DFT results

compound	symmetry	case	theory	result
lanthanum yttrium oxide(010)	P2_1/m	7.5 Å thick layer	DFT (LDA)	mean nearest-neighbor separation 2.203 Å; slab thickness d between the centres of the outermost atoms 5.966 Å; minimum distance between any two atoms 2.080 Å
Al1 In1 O4 Zn1(11-20)	R3m	8.2 Å thick layer	HSEsol	electron affinity 3.99 eV
Al5 In1 N6	P2/m	neutral Al vacancy (V_Al) (site 2 of 3), 24-atom simulation cell	DFT-PBEsol	average outward displacement of the defect's nearest neighbors 0.136 Å; maximum atomic displacement in the host lattice 0.212 Å
Hg2ZnSeTe2	Imm2	-	PET-MAD-S 1.6 (machine-learned potential)	Hill-averaged shear modulus GH 16.83 GPa; VRH Young's modulus 44.85 GPa; isotropic Poisson ratio (VRH) 0.333; longitudinal wave velocity of the polycrystalline aggregate 3.062 km/s; transverse acoustic velocity vT in polycrystalline form 1.533 km/s; Debye temperature (elastic) 163.1 K
NaLiTa2O6	Cmmm	-	DFT (LDA)	volume per atom 11.3 Å³/atom
Mg3 Pb2 Se6 Sn1(010)	C2/m	18.5 Å thick layer	DFT-r2SCAN	electron affinity 3.41 eV
Cd2 Hg1 S5 Zn2	R3m	neutral S vacancy (V_S) (next to 3 Cd and 1 Zn), 30 atoms per supercell, pure elements as reference	SevenNet-0 (machine-learned potential)	defect formation energy 2.48 eV
Hf1 Se1 Te1	-	As-for-Te substitution (As_Te) in a sheet, 25% As doping	DFT-PBEsol	vertical height h between the lowest and highest atoms 3.444 Å; average of the 3 shortest interatomic distances from the doping site 2.658 Å; areal strain based on area per atom -2.967 %